Computed values

[DFT (r2SCAN)] a-InGaZnO4 (low density, 4.75 g/cc), O atom (of a hydroxyl; neighbours Ga at 1.93 Å (which has 4 O), Zn at 2.18 Å (4 O); H at 0.975 Å; 0.98 Å from the defect) at interstitial H (charge +1; as a hydroxyl; nearest metals Ga at 2.4 Å, Zn at 2.5 Å, Zn at 2.7 Å, Zn at 2.7 Å and Zn at 3.2 Å) (remark: not checked against measurements; a learned potential made the glass; without the cell's charged background, about 0.2 eV higher per unit of positive charge; with the core hole its sign may differ): initial-state O 1s binding energy relative to the average for oxygen in the defect-free film = 0.96 eV, O 1s BE shift (initial state only, same atom, defective minus pristine) = 1.10 eV